The reaction O-H* + MoOCl4 → O-MoOCl3* + HCl (first ligand exchange) on SiO2(101) surface (α-cristobalite) bearing 4.9 OH/nm² as single silanols (1.63 nm² supercell) was studied in r2SCAN+rVV10, where its formed Mo-O bond length in the final state (FS) equals 1.87 Å.

Within r2SCAN+rVV10, the reaction O-MoCl4* + H2O → O-MoCl3(OH)* + HCl (co-reactant's ligand exchange; following O-H* + MoCl5 → O-MoCl4* + HCl; the grafted Mo is bonded to two O of the surface) on hydroxylated monoclinic HfO2(-111), with 2.3 terminal OH and 2.3 bridging OH per nm² (1.31 nm² cell) is found to have a formed Mo-O bond length in the final state (FS) of 1.90 Å.